First-principles data

We ran HSE06 on r2SCAN geometries on an In atom (bonded to 6 O at 2.08 to 2.54 Å) in reduced-density amorphous InGaZnO4 (ρ = 5.24 g cm⁻³) (quenched sample no. 5, free of defects) (remark: such values missed their lab check, which had only other elements; a learned potential made the glass) and found that its ¹¹⁵In NMR quadrupolar coupling parameter C_Q is 167 MHz.